With LAK ΔSCF on r²SCAN geometries, we obtain for an O atom (neighbours Ga at 1.87 Å (which has 4 O), Ga at 1.91 Å (5 O), Zn at 2.15 Å (4 O), Zn at 2.24 Å (3 O); 3.17 Å from the defect) at an O vacancy (charge 0; the missing O was bonded to 1 Ga and 3 Zn; nearest metals Ga at 1.6 Å, Zn at 1.8 Å, Zn at 1.8 Å, Zn at 3.1 Å and Ga at 3.4 Å) in amorphous InGaZnO4 (cooled at 3 K/ps) (remark: not checked against measurements; a learned potential made the glass) a XPS chemical shift ΔEb of the O 1s level relative to its mean in the defect-free film of 1.00 eV.
Calculations on an O atom (neighbours Ga at 1.85 Å (which has 4 O), Zn at 1.91 Å (4 O), Zn at 1.93 Å (4 O)) in non-crystalline Ga-Zn oxide of metal composition Ga:Zn = 1:5 (defect-free, quenched sample 2) with r²SCAN ΔSCF (remark: not checked against measurements; a learned potential made the glass) yield a XPS chemical shift ΔEb of the O 1s level relative to its mean in the defect-free film of -0.11 eV.
Calculations on an O atom (bonded to 3 Al at 1.77 to 1.84 Å; 2.6 Å from the defect's centre; 3.8 Å into the amorphous Al2O3 from the interface) at an O vacancy (charge +2; 5.2 Å into the amorphous Al2O3 from the interface) in a stack of amorphous ZrO2 on an amorphous Al2O3 substrate with PBEsol ΔSCF on HSE06 geometries (remark: atoms' shifts narrowly missed their lab check; one small model of the interface; includes a wider rearrangement of the stack; includes this model's interface dipole) yield an oxygen 1s binding energy minus its average over the interior of the amorphous ZrO2 lacking the defect of 1.27 eV, an O 1s initial-state shift with respect to the average binding energy in the interior of the amorphous ZrO2 without the defect of -0.01 eV and a final-state term in ΔEB(O 1s), taking the interior mean of the defect-free amorphous ZrO2 as zero of 1.28 eV.
With HSE06 ΔSCF on r²SCAN geometries, we obtain for an O atom (neighbours Ga at 1.82 Å (which has 4 O), In at 2.08 Å (5 O), In at 2.23 Å (6 O); 3.39 Å from the defect) at an O vacancy (charge 0; the missing O was bonded to 3 In and 1 Zn; nearest metals Zn at 1.7 Å, In at 1.8 Å, In at 2.2 Å, In at 2.6 Å and Zn at 3.5 Å) in amorphous InGaZnO_x (In/Ga/Zn molar ratio 2/1/1) (remark: not checked against measurements; a learned potential made the glass) a XPS chemical shift ΔEb of the O 1s level relative to its mean in the defect-free film of 0.13 eV.
Calculations on an O atom (neighbours Zn at 1.88 Å (which has 3 O), Zn at 1.95 Å (4 O), Zn at 1.99 Å (4 O), Zn at 2.00 Å (4 O); 3.8 Å from the defect) at an O vacancy holding one H (charge -1; as H on metal; the missing O was bonded to 3 In and 1 Zn; nearest metals In at 1.7 Å, Zn at 2.0 Å, Zn at 2.2 Å, Zn at 2.7 Å and Zn at 3.0 Å) in amorphous In-Zn oxide (In:Zn = 1:3) with HSE06 ΔSCF on r²SCAN geometries (remark: not checked against measurements; a learned potential made the glass; it may ionize in a larger cell; metals trap two of the electrons, and in HSE06 such forms are almost never as stable as charge +1; without the cell's charged background, about 0.2 eV higher per unit of positive charge) yield a XPS chemical shift ΔEb of the O 1s level relative to its mean in the defect-free film of 0.77 eV.
Calculations on an O atom (bonded to 2 Si at 1.61 to 1.62 Å with an angle of 130°; 6.7 Å into the amorphous SiO2 from the interface) in a stack of m-HfO2(001) on a-SiO2 with PBEsol ΔSCF on HSE06 geometries (remark: atoms' shifts narrowly missed their lab check; one small model of the interface; includes this model's interface dipole) yield an O 1s BE shift vs. the mean BE inside m-HfO2 of 1.73 eV, an initial-state part of the O 1s shift (relative to the mean line inside the monoclinic HfO2) of -0.03 eV and a final-state (screening) part of the O 1s shift (relative to the mean line inside the monoclinic HfO2) of 1.76 eV.
Calculations on the Hf self-interstitial in monoclinic HfO2 (P21/c, #14) (charge +2, atom: O with 4 Hf at 2.11 to 2.22 Å, 2.1 Å from the defect) with PBEsol ΔSCF on r²SCAN geometries (remark: such values missed their lab check) yield an O 1s binding energy shift with respect to the corresponding site in the pristine bulk of 0.85 eV and an O 1s BE shift referenced to the mean over O sites in the pristine host of 0.61 eV.
Calculations on an O atom (neighbours Zn at 1.96 Å (which has 4 O), Zn at 2.04 Å (4 O), In at 2.15 Å (6 O), In at 2.15 Å (5 O)) in amorphous In-Ga-Zn oxide (In:Ga:Zn = 1:1:2) (defect-free, quenched sample 6) with r²SCAN ΔSCF (remark: not checked against measurements; a learned potential made the glass) yield a XPS chemical shift ΔEb of the O 1s level relative to its mean in the defect-free film of 0.03 eV.